Simulation summary

Within HSE, diffusion of interstitial Ti in β-Si3N4 (P63/m) (path: the lowest for long-range travel along one line, charge +2) (remark: the supercell may bias an open shell's anisotropy; not checked against measurements) is found to have a dE_m/dε for in-plane biaxial strain, (001) plane (ε > 0 in tension) of -38 meV/%, a smallest signed change in migration barrier per unit tensile strain over all orientations, uniaxial stress along [100] of -78 meV/% and a maximum strain derivative of the migration barrier over orientations, uniaxial stress along [100] (tensile strain positive) of 41 meV/%.
Within PBEsol on r²SCAN geometries, Rh on Ru's site at the I1 stacking fault on (0001) in hexagonal Ru (P63/mmc) (remark: not checked against measurements; the reference site may not be converged) is found to have an E_seg at the site nearest the fault plane, negative for binding of -0.107 eV.
Within PBEsol ΔSCF on r²SCAN+rVV10 geometries, an F atom (bonded to 2 W of the surface) of the adsorbed product of the step MoF6 → MoF5* + F* on bare W(110) slab (areal coverage of 0.88 per square nanometer) (remark: not checked against measurements; the product may have lower forms) is found to have a BE(F 1s) + Φ(adsorbate-free surface) − BE(F 1s, F bonded to Mo in MoF6 gas) of -3.71 eV.
gaseous Fe(chd)(CO)2⁺ (doublet, cation of: dicarbonyl(1,3-cyclohexadiene)iron) was studied in ωB97M-V//ωB97X-D3(BJ), where its quartet–doublet electronic energy gap (E_Q − E_D) equals 0.26 eV.